Task: estimate the r2SCAN+rVV10 result for F₆K₅MnNbO₅Zr(110) surface in P4̄2₁m, no. 113 (remark: may be polar).
Answer: surface energy 0.83 J/m²

Task: estimate the DFT (r2SCAN) result for BeCu₂Sr(112̄6) surface in R3̄m, no. 166.
Answer: surface energy 1.02 J/m²

Q: What does DFT (r2SCAN) give for O₄PtSn(310) surface in I4₁md, no. 109 (remark: may be polar)?
A: The surface energy is 1.78 J/m².

Task: estimate the r2SCAN+rVV10 result for BiInS₂(111̄) surface in P2₁/m, no. 11.
Answer: surface energy 0.35 J/m²

Q: What does r2SCAN+rVV10 give for Bi₂ILaTe₄(0001) surface in P3m1, no. 156?
A: The surface energy is 0.15 J/m².

Task: estimate the DFT (r2SCAN) result for the (101) surface of AlBN2 in I-42d.
Answer: surface energy 2.54 J/m²

Task: estimate the DFT (r2SCAN) result for GeSiTa(110) surface in I4mm, no. 107.
Answer: surface energy 2.09 J/m²

Q: What does DFT (r2SCAN) give for AgBiO₆Ti₂(21̄1̄3) surface in R3, no. 146?
A: The surface energy is 0.93 J/m².

Q: What does DFT (r2SCAN) give for Al₆CuGe₂(101̄0) surface in P6̄2m, no. 189?
A: The surface energy is 0.60 J/m².

Q: What does DFT (r2SCAN) give for the (201) surface of Bi8TiF6 in C2/m (remark: perhaps lowered by a distortion)?
A: The surface energy is 0.13 J/m².

Q: What does DFT (r2SCAN) give for BeF₄LiNa(110) surface in I4̄, no. 82 (remark: perhaps lowered by a distortion)?
A: The surface energy is 0.46 J/m².

Q: What does r2SCAN+rVV10 give for HMoNaO₅Zn(210) surface in Pnma, no. 62?
A: The surface energy is 0.65 J/m².

Q: What does r2SCAN+rVV10 give for Cl₇Na₃Sn(311̄) surface in Cm, no. 8?
A: The surface energy is 0.17 J/m².

Task: estimate the DFT (r2SCAN) result for the (010) surface of Pd4CdSi3 in Pmn21.
Answer: surface energy 1.03 J/m²

Q: What does r2SCAN+rVV10 give for AsBeGaTe(011̄1) surface in P3m1, no. 156 (remark: may be polar)?
A: The surface energy is 0.78 J/m².

Q: What does r2SCAN+U give for GeNiO₃(101̄7) surface in R3̄, no. 148?
A: The surface energy is 1.27 J/m².